SiMe2Cl2 adsorbed on Ir(111), with a quarter layer of O in fcc hollows (2×2), associative (non-dissociative) adsorption at 0.98 nm⁻² by rev-vdW-DF2 (remark: at best metastable, as a reacted form is lower in r2SCAN+rVV10) => shortest bond from adsorbate Cl to surface Ir 2.59 Å
chlorine adatom on the clean IrO2 (110) surface, adsorbate density 0.83 nm^-2 by RPBE (remark: the thin slab distorts) => shortest bond from adsorbate Cl to surface Ir 2.29 Å